First-principles data

[DD-RSH-CAM] rhombohedral Bi2Se3 (space group R-3m), N on Se's site, on the 6c site with 3 Bi neighbours at a mean 2.85 Å: nearest-neighbour N–Bi distance, charge state -1 = 2.22 Å, N dopant offset from the lattice site at q = -1 = 0.75 Å